HSE06 predicts that cobalt replacing titanium (CoTi) in tetragonal lead titanium oxide in P4mm, tetragonal (remark: this charge state isn't settled) has a shortest Co–O separation, defect charge +3 of 1.78 angstrom and a Co off-site displacement, q = +3 of 0.16 angstrom. DD-RSH-CAM gives cobalt replacing hafnium (CoHf) in hafnium dioxide (HfO2) in P42/nmc, tetragonal a shortest Co–O separation, defect charge -2 of 2.07 angstrom, a Co off-site displacement, q = -2 of 0.02 angstrom, a shortest Co–O separation, defect charge -3 of 2.02 angstrom, a Co off-site displacement, q = -3 of 0.03 angstrom, a shortest Co–O separation, defect charge -4 of 2.04 angstrom and a Co off-site displacement, q = -4 of 1.20 angstrom.